First-principles data

We ran vdW-DF-cx on BaSrRhH5 (Imm2) (+1.2% uniaxial strain along [100]) and found that its electron effective mass m* is 0.67 m_e. When Cr2NiPt5 (I4/mmm) is calculated with r²SCAN, the density ρ is 16.54 g cm⁻³, the mean nearest-neighbor separation is 2.717 Å, the lattice constant a is 5.475 Å, the c lattice constant is 7.624 Å and the Pt-site bond length averaged over the 12 nearest neighbours is 2.724 Å.